DFT results

h-scandium nitride, started as wurtzite by DFT-PBEsol -> polycrystalline shear modulus in the Voigt-Reuss-Hill approximation 70.61 GPa, Young's modulus (Voigt–Reuss–Hill average) 186.3 GPa, relative energy (rocksalt phase = 0) 141.3 meV/atom, polycrystalline Poisson's ratio ν (Hill average) 0.319
Ta5NbC3 [Cm], -1% biaxial strain in the (100) plane by DFT-PBEsol -> V/N 13 A^3/atom
B1 C1 O1 Sc1, nanosheet, on the lattice of InBCO by HSE03 (remark: doubtful) -> electron affinity (EA) 3.8 eV
tetragonal Na3 Nb1 O8 [#121] by SevenNet-0 (machine-learned potential) (remark: without LO-TO splitting) -> maximum zone-center phonon frequency (no LO-TO splitting) 852 cm^-1